First-principles data

Within HSE06, ordered Li0.5Na0.5PbBr0.5Cl2.5 (space group P1, No. 1) is found to have an E_mix (ref. LiNaPb2Cl6 and LiNaPb2Br6, both R3) of 0.186 meV atom⁻¹.